We ran r²SCAN with a full core hole on an O atom (of a hydroxyl; neighbours Zn at 1.99 Å (which has 4 O), Zn at 2.01 Å (4 O), Zn at 2.04 Å (4 O); H at 0.971 Å; 0.97 Å from the defect) at interstitial H (charge +1; as a hydroxyl; nearest metals Zn at 2.5 Å, Zn at 2.5 Å, Zn at 2.6 Å, Ga at 3.1 Å and In at 3.6 Å) in amorphous indium gallium zinc oxide with an atomic ratio of In:Ga:Zn = 1:3:6 (remark: such values missed their lab check; a learned potential made the glass; includes a lasting rearrangement of the glass) and found that its O K-edge NEXAFS onset shift referenced to the same atom without the defect is 1.92 eV and its shift in the center of gravity of the O K-edge absorption relative to the same atom without the defect is 0.63 eV.
We ran LAK with a full core hole on r²SCAN geometries on an O atom (of a hydroxyl; neighbours In at 2.21 Å (which has 6 O), In at 2.24 Å (5 O), In at 2.37 Å (6 O); H at 0.992 Å; 0.99 Å from the defect) at interstitial H (charge +1; as a hydroxyl; nearest metals Ga at 2.5 Å, In at 2.6 Å, In at 2.6 Å, In at 2.9 Å and In at 3.1 Å) in amorphous In-Ga-Zn oxide (In:Ga:Zn = 5:1:3) (remark: such values missed their lab check; a learned potential made the glass) and found that its O K-edge NEXAFS onset shift referenced to the same atom without the defect is 1.97 eV and its shift in the center of gravity of the O K-edge absorption relative to the same atom without the defect is 1.23 eV.
We ran LAK with a full core hole on r²SCAN geometries on an O atom (neighbours Zn at 2.05 Å (which has 4 O), In at 2.21 Å (5 O), In at 2.22 Å (5 O), In at 2.27 Å (5 O); 1.64 Å from the defect) at an O vacancy (charge +2; the missing O was bonded to 2 In and 1 Zn; nearest metals Zn at 1.9 Å, In at 2.2 Å, In at 2.3 Å, In at 3.2 Å and In at 3.5 Å) in amorphous indium gallium zinc oxide with an atomic ratio of In:Ga:Zn = 10:1:1 (remark: such values missed their lab check; a learned potential made the glass) and found that its O K-edge NEXAFS onset shift referenced to the same atom without the defect is 0.01 eV and its shift in the center of gravity of the O K-edge absorption relative to the same atom without the defect is -0.13 eV.
We ran LAK with a full core hole on r²SCAN geometries on an O atom (of a hydroxyl; neighbours In at 2.17 Å (which has 5 O), In at 2.19 Å (6 O); H at 0.991 Å; 0.99 Å from the defect) at interstitial H (charge +1; as a hydroxyl; nearest metals In at 2.4 Å, In at 2.7 Å, In at 2.8 Å, In at 2.9 Å and In at 3.3 Å) in amorphous In-Zn-O with In:Zn = 2:1 (remark: such values missed their lab check; a learned potential made the glass) and found that its O K-edge NEXAFS onset shift referenced to the same atom without the defect is 1.75 eV and its shift in the center of gravity of the O K-edge absorption relative to the same atom without the defect is 0.98 eV.
When an O atom (neighbours Ga at 1.84 Å (which has 4 O), Zn at 1.91 Å (3 O), Zn at 1.99 Å (4 O); 3.03 Å from the defect) at an O vacancy (charge +2; the missing O was bonded to 1 Ga and 3 Zn; nearest metals Zn at 2.3 Å, Zn at 2.4 Å, Zn at 2.5 Å, Ga at 3.1 Å and Zn at 3.4 Å) in amorphous Ga-Zn-O with Ga:Zn = 1:5 is calculated with r²SCAN with half a core hole (remark: such values missed their lab check; a learned potential made the glass; includes a lasting rearrangement of the glass), the O K-edge NEXAFS onset shift referenced to the same atom without the defect is 0.01 eV and the shift in the center of gravity of the O K-edge absorption relative to the same atom without the defect is -0.02 eV.
When an O atom (neighbours Ga at 1.88 Å (which has 4 O), Ga at 1.96 Å (5 O), Ga at 2.02 Å (5 O); 2.61 Å from the defect) at an O vacancy (charge +2; the missing O was bonded to 1 In and 2 Ga; nearest metals In at 1.8 Å, Ga at 2.2 Å, Ga at 2.5 Å, In at 3.2 Å and Ga at 3.5 Å) in amorphous indium gallium zinc oxide with an atomic ratio of In:Ga:Zn = 1:4:1 is calculated with r²SCAN with half a core hole (remark: such values missed their lab check; a learned potential made the glass; includes a lasting rearrangement of the glass), the O K-edge NEXAFS onset shift referenced to the same atom without the defect is 0.21 eV and the shift in the center of gravity of the O K-edge absorption relative to the same atom without the defect is -0.17 eV.
When an O atom (neighbours Zn at 1.98 Å (which has 4 O), Zn at 2.01 Å (4 O), Zn at 2.02 Å (4 O), Zn at 2.14 Å (4 O), Zn at 2.24 Å (4 O); 2.37 Å from the defect) at an O vacancy (charge +2; the missing O was bonded to 4 Zn; nearest metals Zn at 1.7 Å, Zn at 2.4 Å, Zn at 2.7 Å, Zn at 2.9 Å and In at 3.1 Å) in amorphous In-Zn-O with In:Zn = 1:5 is calculated with r²SCAN with a full core hole (remark: such values missed their lab check; a learned potential made the glass; includes a lasting rearrangement of the glass), the O K-edge NEXAFS onset shift referenced to the same atom without the defect is -0.18 eV and the shift in the center of gravity of the O K-edge absorption relative to the same atom without the defect is -0.78 eV.
We ran LAK with a full core hole on r²SCAN geometries on the O atom (of those within 4 Å) whose 1s level changes most at an O vacancy (charge +2) in amorphous In-Zn-O with In:Zn = 1:3 (remark: such values missed their lab check; a learned potential made the glass; some sites include a lasting rearrangement of the glass) and found that its E_onset(defect) − E_onset(defect-free) for the O K edge of the same atom, averaged over the 8 sites bound to 2 In and 2 Zn is -0.18 eV, its E_onset(defect) − E_onset(defect-free) for the O K edge of the same atom, averaged over the 14 sites bound to 1 In and 3 Zn is 0.03 eV, its average defect-induced shift in the absorption onset of the O K edge, same atom with and without the defect, for the 8 absorbing sites bonded to 4 Zn is -0.36 eV, its first-moment (centroid) shift ΔE of the O K-edge absorption versus the same atom in the defect-free host, mean for 34 sites is -0.07 eV, its O K-edge absorption centroid shift relative to the same atom without the defect, minimum over 34 sites is -1.01 eV and its O K-edge XANES centroid shift vs. the same atom without the defect (max of 34 sites) is 0.56 eV.
When an O atom (neighbours Ga at 1.80 Å (which has 4 O), Ga at 1.91 Å (5 O), In at 2.18 Å (5 O); 1.93 Å from the defect) at an O vacancy (charge +2; the missing O was bonded to 1 In, 2 Ga and 1 Zn; nearest metals Ga at 2.1 Å, In at 2.2 Å, Ga at 2.3 Å, Zn at 2.4 Å and Ga at 3.6 Å) in amorphous InGaZnO₄ quenched at 270 K/ps is calculated with r²SCAN with half a core hole (remark: such values missed their lab check; a learned potential made the glass), the O K-edge NEXAFS onset shift referenced to the same atom without the defect is 0.02 eV and the shift in the center of gravity of the O K-edge absorption relative to the same atom without the defect is -0.86 eV.
When an O atom (neighbours Ga at 1.82 Å (which has 4 O), Ga at 1.86 Å (5 O), Ga at 2.10 Å (5 O); 2.21 Å from the defect) at an O vacancy (charge +2; the missing O was bonded to 3 Ga; nearest metals Ga at 2.0 Å, Ga at 2.0 Å, Ga at 2.3 Å, Ga at 2.8 Å and Ga at 3.0 Å) in amorphous In-Ga oxide (In:Ga = 1:5) is calculated with r²SCAN with a full core hole (remark: such values missed their lab check; a learned potential made the glass), the O K-edge NEXAFS onset shift referenced to the same atom without the defect is -0.80 eV and the shift in the center of gravity of the O K-edge absorption relative to the same atom without the defect is -0.58 eV.
When an O atom (of a hydroxyl; neighbours Ga at 1.92 Å (which has 4 O), Zn at 2.08 Å (4 O), Zn at 2.22 Å (5 O); H at 0.970 Å; 0.97 Å from the defect) at interstitial H (charge +1; as a hydroxyl; nearest metals Ga at 2.4 Å, Zn at 2.5 Å, Zn at 2.6 Å, Ga at 2.8 Å and Zn at 3.1 Å) in amorphous Ga-Zn oxide (Ga:Zn = 1:2) is calculated with LAK with a full core hole on r²SCAN geometries (remark: such values missed their lab check; a learned potential made the glass), the O K-edge NEXAFS onset shift referenced to the same atom without the defect is 1.66 eV and the shift in the center of gravity of the O K-edge absorption relative to the same atom without the defect is 0.52 eV.
When an O atom (of a hydroxyl; neighbours Ga at 1.87 Å (which has 4 O), In at 2.18 Å (6 O); H at 1.028 Å; 1.03 Å from the defect) at interstitial H (charge +1; as a hydroxyl; nearest metals Ga at 2.3 Å, Zn at 2.5 Å, Ga at 2.7 Å, In at 2.7 Å and Ga at 3.0 Å) in amorphous indium gallium zinc oxide with an atomic ratio of In:Ga:Zn = 3:2:1 is calculated with LAK with a full core hole on r²SCAN geometries (remark: such values missed their lab check; a learned potential made the glass), the O K-edge NEXAFS onset shift referenced to the same atom without the defect is 1.62 eV and the shift in the center of gravity of the O K-edge absorption relative to the same atom without the defect is 1.26 eV.